First-principles data

Crystal; Case; Functional; Remark; Result
low-density a-InGaZnO4 model with ρ = 5.24 g·cm⁻³; "In atom (neighbours O at 2.10, 2.10, 2.12, 2.19 and 2.23 Å; nearest metal Zn at 2.98 Å; 3.66 Å from the defect) at an O vacancy holding one H (charge 0; as H on metal; the missing O was bonded to 1 In, 1 Ga and 1 Zn; nearest metals Zn at 1.9 Å, In at 2.3 Å, Ga at 3.2 Å, In at 3.7 Å and In at 3.8 Å)"; HSE06 on r2SCAN geometries; "not checked against measurements; a learned potential made the glass; it may ionize in a larger cell; this method's Ga and In couplings were 30 to 70% too small in two measured radicals; the isotropic part lacks core polarization; this form is never the stable one in HSE06"; "¹¹⁵In Fermi contact hyperfine coupling 501 MHz; principal ¹¹⁵In hyperfine coupling constant of least magnitude 497 MHz; principal ¹¹⁵In hyperfine coupling constant of intermediate magnitude 497 MHz; ¹¹⁵In hyperfine coupling tensor principal component (largest in magnitude) 510 MHz"
α-cristobalite SiO2(101) with 4.9 single silanols per nm²; "band of the skeletal bend at CH bonded to two C and Hf (the lower in wavenumber of 2 such; 2 modes per cell) at the reacting site after the step O-H* + Hf(MeCp)2Me(OMe) → O-Hf(MeCp)2(OMe)* + CH4, 1.6 nm² cell"; rev-vdW-DF2; "such values missed their lab check in r2SCAN+rVV10; the product may have lower forms"; mean harmonic wavenumber weighted by IR intensity 602 1/cm